Si dangling bond (backed by one Ge, one O and one Si) with added CH3 near the interface of HfO2/SiO2 on Si0.75Ge0.25(001) strained to Si, 0.6 Å from interface 1 into the Si0.75Ge0.25, whose upper (001) face abuts SiO2 by HSE06 hybrid DFT (remark: one site in one model; the site was built around H, so may be tight; a lower structure may be missing; not checked against measurements) -> passivation reaction energy (negative if exothermic) exchanging atoms with graphite and H2 molecules (Fermi level at mid-gap of Si0.75Ge0.25) -1.58 eV, passivation reaction energy (negative if exothermic) from CH4, releasing 1/2 H2 (Fermi level at mid-gap of Si0.75Ge0.25) -0.21 eV